{"formula": "corundum (alumina)", "case": "O interstitial complexed with Ga incorporated on the Al sublattice, charge -1, spin 1/2, about C1 symmetry, nucleus: O with 3 Al at 1.81 to 1.96 Å and 1 Ga at 1.91 Å, 3.86 Å from the atom with the most spin", "xc": "PBEsol on HSE06 geometries", "remark": "this charge is never the stable one", "isotropic ¹⁷O hyperfine coupling a [MHz]": -29.8, "axial ¹⁷O hyperfine coupling b (A∥ = a + 2b) [MHz]": -9.67, "quadrupole coupling eQVzz/h of ¹⁷O [MHz]": -2.44, "net spin on the atom (in its Voronoi cell) [electrons]": 0.055}
{"formula": "anatase titanium dioxide", "case": "Sc incorporated on the Ti sublattice, charge 0, spin 1/2, about C2v symmetry, nucleus: O with 3 Ti at 1.92 to 2.00 Å, 2.69 Å from the atom with the most spin, mean of 4 alike", "xc": "HSE06", "remark": "a lower, rearranged state exists", "isotropic ¹⁷O hyperfine coupling a [MHz]": -9.37, "axial ¹⁷O hyperfine coupling b (A∥ = a + 2b) [MHz]": -6.76, "quadrupole coupling eQVzz/h of ¹⁷O [MHz]": -1.20, "field-gradient asymmetry η": 0.86, "net spin on the atom (in its Voronoi cell) [electrons]": 0.038, "net s spin on the atom (in its PAW sphere) [electrons]": 0.001}
{"formula": "hafnon (hafnium silicate)", "case": "Ti incorporated on the Hf sublattice complexed with La incorporated on the Hf sublattice, charge +1, spin 1, about C1 symmetry, nucleus: O with 1 Si at 1.66 Å and 2 Hf at 2.20 to 2.29 Å, 8.21 Å from the atom with the most spin", "xc": "r2SCAN on HSE06 geometries", "remark": "in a test radical the isotropic part was over 25% off the all-electron value", "isotropic ¹⁷O hyperfine coupling a [MHz]": -32.6, "axial ¹⁷O hyperfine coupling b (A∥ = a + 2b) [MHz]": -28.1}
{"formula": "ordered Hf₀.₅Zr₀.₅O₂", "sg": "#7", "case": "Pt incorporated on the Hf sublattice, polar orthorhombic phase, Hf and Zr in alternate (001) planes, charge -1, spin 1/2, about C1 symmetry, nucleus: O with 1 Hf at 2.03 Å and 2 Zr at 2.03 to 2.13 Å, 2.81 Å from the atom with the most spin", "xc": "PBEsol on HSE06 geometries", "isotropic ¹⁷O hyperfine coupling a [MHz]": -14.9, "axial ¹⁷O hyperfine coupling b (A∥ = a + 2b) [MHz]": -3.02, "quadrupole coupling eQVzz/h of ¹⁷O [MHz]": 0.88, "net spin on the atom (in its Voronoi cell) [electrons]": 0.026}
{"formula": "tetragonal strontium titanate", "sg": "#140", "case": "interstitial H atom complexed with Al incorporated on the Ti sublattice, charge +1, spin 1/2, about C1 symmetry, nucleus: O with 2 Ti at 1.94 to 1.99 Å and 3 Sr at 2.63 to 2.85 Å, 5.25 Å from the atom with the most spin", "xc": "DD-PBE0 on HSE06 geometries", "remark": "some of the distortion may be the host's own", "isotropic ¹⁷O hyperfine coupling a [MHz]": -3.76, "axial ¹⁷O hyperfine coupling b (A∥ = a + 2b) [MHz]": -4.29, "quadrupole coupling eQVzz/h of ¹⁷O [MHz]": -1.20, "net spin on the atom (in its Voronoi cell) [electrons]": 0.025}
{"formula": "monoclinic zirconia", "sg": "#14", "case": "interstitial F atom complexed with N incorporated on the O sublattice, charge -1, spin 1/2, on the O site with 3 Zr at a mean 2.09 Å, about C1 symmetry, nucleus: O with 3 Zr at 2.05 to 2.11 Å, 2.45 Å from the atom with the most spin", "xc": "HSE06", "remark": "this charge is never the stable one", "isotropic ¹⁷O hyperfine coupling a [MHz]": -30.6, "axial ¹⁷O hyperfine coupling b (A∥ = a + 2b) [MHz]": -11.7, "net spin on the atom (in its Voronoi cell) [electrons]": 0.068, "net s spin on the atom (in its PAW sphere) [electrons]": 0.004, "net p spin on the atom (in its PAW sphere) [electrons]": 0.058}
{"formula": "C", "sg": "Fd-3m", "case": "B on C's site next to O on C's site, charge -2, spin 1/2, about C1 symmetry, nucleus: O with 1 C at 1.34 Å and 1 B at 1.44 Å, part of the defect, 1.99 Å from the atom with the most spin", "xc": "PBEsol on HSE06 geometries", "isotropic ¹⁷O hyperfine coupling a [MHz]": -44.5, "axial ¹⁷O hyperfine coupling b (A∥ = a + 2b) [MHz]": -17.7, "quadrupole coupling eQVzz/h of ¹⁷O [MHz]": -9.65, "net spin on the atom (in its Voronoi cell) [electrons]": 0.114}
{"formula": "monoclinic hafnium oxide", "sg": "#14", "case": "interstitial H atom complexed with Y incorporated on the Hf sublattice, charge +1, spin 1/2, about C1 symmetry, nucleus: O with 3 Hf at 2.06 to 2.16 Å, 2.64 Å from the atom with the most spin", "xc": "DD-PBE0 on HSE06 geometries", "isotropic ¹⁷O hyperfine coupling a [MHz]": -14.0, "axial ¹⁷O hyperfine coupling b (A∥ = a + 2b) [MHz]": -15.4, "quadrupole coupling eQVzz/h of ¹⁷O [MHz]": -1.43, "net spin on the atom (in its Voronoi cell) [electrons]": 0.091}
{"formula": "rutile GeO2", "sg": "P42/mnm", "case": "Al on Ge's site next to Al on Ge's site, charge -1, spin 1/2, about Cs symmetry, nucleus: O with 3 Ge at 1.89 to 1.90 Å, 2.66 Å from the atom with the most spin, mean of 2 alike", "xc": "HSE06", "isotropic ¹⁷O hyperfine coupling a [MHz]": -2.62, "axial ¹⁷O hyperfine coupling b (A∥ = a + 2b) [MHz]": -4.26, "quadrupole coupling eQVzz/h of ¹⁷O [MHz]": 7.74, "field-gradient asymmetry η": 0.17, "net spin on the atom (in its Voronoi cell) [electrons]": 0.021, "net s spin on the atom (in its PAW sphere) [electrons]": 0.001}
{"formula": "ZnO (zinc oxide)", "case": "Pd incorporated on the Zn sublattice, charge +2, spin 1, about C3v symmetry, nucleus: O with 1 Pd at 2.01 Å and 3 Zn at 2.05 Å, 2.01 Å from the atom with the most spin", "xc": "PBEsol on HSE06 geometries", "isotropic ¹⁷O hyperfine coupling a [MHz]": -1.71, "axial ¹⁷O hyperfine coupling b (A∥ = a + 2b) [MHz]": 1.65, "quadrupole coupling eQVzz/h of ¹⁷O [MHz]": -4.97, "net spin on the atom (in its Voronoi cell) [electrons]": 0.018}
{"formula": "rutile SnO2", "sg": "P42/mnm", "case": "Zn on Sn's site, charge -1, spin 1/2, about Cs symmetry, nucleus: O with 2 Sn at 2.13 to 2.16 Å and 1 Zn at 2.28 Å, with the most spin", "xc": "PBEsol on HSE06 geometries", "isotropic ¹⁷O hyperfine coupling a [MHz]": -18.4, "axial ¹⁷O hyperfine coupling b (A∥ = a + 2b) [MHz]": -71.4, "quadrupole coupling eQVzz/h of ¹⁷O [MHz]": -4.33, "net spin on the atom (in its Voronoi cell) [electrons]": 0.503}
{"formula": "alpha-quartz SiO2", "sg": "P3221", "case": "As on Si's site next to Sn on Si's site, charge 0, spin 1/2, about C1 symmetry, nucleus: O with 1 Si at 1.63 Å and 1 As at 1.83 Å, 1.83 Å from the atom with the most spin", "xc": "r2SCAN on HSE06 geometries", "remark": "this charge is never the stable one; in a test radical the isotropic part was over 25% off the all-electron value", "isotropic ¹⁷O hyperfine coupling a [MHz]": -146, "axial ¹⁷O hyperfine coupling b (A∥ = a + 2b) [MHz]": -38.2}
{"formula": "InGaZnO4", "sg": "P2/m", "case": "W on In's site next to a vacancy of In, Ga and Zn ordered in rows, charge -1, spin 1/2, on the In site with 6 O at a mean 2.19 Å and the In site with 6 O at a mean 2.19 Å, about C1 symmetry, nucleus: O with 1 W at 1.92 Å, 1 Ga at 1.96 Å and 1 In at 2.23 Å, 1.92 Å from the atom with the most spin", "xc": "PBEsol on HSE06 geometries", "remark": "sensitive to the k-mesh", "isotropic ¹⁷O hyperfine coupling a [MHz]": -1.32, "axial ¹⁷O hyperfine coupling b (A∥ = a + 2b) [MHz]": -5.39, "quadrupole coupling eQVzz/h of ¹⁷O [MHz]": 2.77, "net spin on the atom (in its Voronoi cell) [electrons]": 0.050}
{"formula": "MgO (magnesium oxide)", "case": "interstitial H atom complexed with Ti incorporated on the Mg sublattice, charge 0, spin 1/2, about Cs symmetry, nucleus: O with 5 Mg at 2.11 to 2.12 Å and 1 Ti at 2.18 Å, 2.18 Å from the atom with the most spin", "xc": "PBEsol on HSE06 geometries", "isotropic ¹⁷O hyperfine coupling a [MHz]": 2.32, "axial ¹⁷O hyperfine coupling b (A∥ = a + 2b) [MHz]": -2.62, "quadrupole coupling eQVzz/h of ¹⁷O [MHz]": -0.72, "net spin on the atom (in its Voronoi cell) [electrons]": 0.023}
{"formula": "A-lanthanum oxide", "case": "O interstitial complexed with Zr incorporated on the La sublattice, charge 0, spin 1/2, about Cs symmetry, nucleus: O with 1 O at 2.12 Å and 5 La at 2.42 to 2.99 Å, with the most spin", "xc": "HSE06", "remark": "this charge is never the stable one", "isotropic ¹⁷O hyperfine coupling a [MHz]": -104, "axial ¹⁷O hyperfine coupling b (A∥ = a + 2b) [MHz]": -77.6, "quadrupole coupling eQVzz/h of ¹⁷O [MHz]": -7.96, "field-gradient asymmetry η": 0.12, "net spin on the atom (in its Voronoi cell) [electrons]": 0.499, "net s spin on the atom (in its PAW sphere) [electrons]": 0.016}
{"formula": "β-gallium oxide", "case": "Mg incorporated on the Ga sublattice complexed with Al incorporated on the Ga sublattice, charge 0, spin 1/2, on the Ga site with 6 O at a mean 2.00 Å and the Ga site with 6 O at a mean 2.00 Å, about C1 symmetry, nucleus: O with 1 Ga at 1.93 Å, 1 Al at 2.00 Å and 1 Mg at 2.17 Å, with the most spin", "xc": "r2SCAN on HSE06 geometries", "remark": "in a test radical the isotropic part was over 25% off the all-electron value", "isotropic ¹⁷O hyperfine coupling a [MHz]": -87.2, "axial ¹⁷O hyperfine coupling b (A∥ = a + 2b) [MHz]": -106}
{"formula": "Si₂N₂O (disilicon dinitride oxide)", "sg": "#36", "case": "O-on-N antisite complexed with B incorporated on the Si sublattice, charge -1, spin 1/2, about C1 symmetry, nucleus: O with 2 Si at 1.62 to 1.63 Å, part of the defect, 2.8 Å from the atom with the most spin", "xc": "DD-PBE0 on HSE06 geometries", "remark": "this charge is never the stable one", "isotropic ¹⁷O hyperfine coupling a [MHz]": 0.34, "axial ¹⁷O hyperfine coupling b (A∥ = a + 2b) [MHz]": -0.23, "quadrupole coupling eQVzz/h of ¹⁷O [MHz]": -5.23, "net spin on the atom (in its Voronoi cell) [electrons]": 0.002}